Crystal, System, Functional, Remark, d_min(Ti–Si) [Å], Longest Ti-Si bond distance [Å], r(Ti_surf–Cl_ads) [Å], r(Ti_surf–Mo_ads) [Å]
pristine (001) facet of C54-type TiSi2, "surface Ti atom (bonded to 8 Si, and to Cl and Mo of the adsorbate; level with the adsorbate-free surface's top heavy atom) beside intact adsorbed MoO2Cl2, adsorbate coverage of 0.64 per nm²", r2SCAN+rVV10, "the thin slab distorts; the surface is metastable, as it has a lower form; partly dissociated, with a bond stretched by over 18%; at best metastable, as a reacted form is lower", 2.57, 2.86, 2.42, 3.05